RPBE+D4 predicts that interstitial H at the coincidence interface of C54 TiSi2(001) with two sheets of graphene (one solute atom per 0.59 nm², matched at 1:4 surface cells, rotated by 0.1°, graphene strained by -2.8% and -3.4%, with a the shortest axis and c the longest) (remark: the same calculation in r2SCAN missed its lab check; an idealized interface, with no sites tried inside the graphene) has a per-solute change in Griffith work of fracture with the solute retained on the graphene surface (Rice-Wang theory, negative if embrittling) of 1.51 eV.